Calculated properties

Crystal & Symmetry & Theory & Result \\
\hline
Sr2NbN3 & C2/c & r²SCAN shifted to the HSE06 gap & long-wavelength refractive index 2.44; electronic contribution to the dielectric constant 5.97; RI at 589 nm 2.67; birefringence in the long-wavelength limit 0.189; refractive-index anisotropy at 589 nm 0.320; optical absorption edge at 1 μm⁻¹ (direct transitions only) 2.41 eV \\
CuP15 & P-1 & r²SCAN+rVV10 & energy above hull (E_hull) 30 meV per atom; cohesive energy (E_coh) 3.60 eV/atom; mass per unit volume 2.79 g/cm3 \\
Hf(HPO3)2 & P-3 & r²SCAN+rVV10 shifted to the HSE06 gap & long-wavelength refractive index 1.68; electronic contribution to the dielectric constant 2.83; RI at 589 nm 1.70; birefringence in the long-wavelength limit 0.057; refractive-index anisotropy at 589 nm 0.059; reciprocal dispersive power 58 \\
ScWCr & Imma & DFT-r2SCAN & dNN(W–W) 2.61 Å; shortest W–Cr distance 2.65 Å; shortest Sc–Cr distance 3.07 Å \\